Simulation summary

With rev-vdW-DF2, we obtain for inward N diffusion at the C54 TiSi₂(131) surface with Si/Ti termination (axes a < b < c, the most weakly bound atom of an adsorbed layer of 9.5 N atoms/nm² (7 per cell), with the others left on the surface, from its most stable site up to 2.15 Å deep to that 2.15 to 4.3 Å deep) (remark: not checked against measurements; the layer reconstructs the surface, and other reconstructions may be lower) a ZPE-uncorrected overall barrier of 1.93 eV, a ZPE correction to E_a of -0.02 eV and a pre-exponential factor k_0 of the rate coefficient at 300 °C of 7.2e+12 s⁻¹.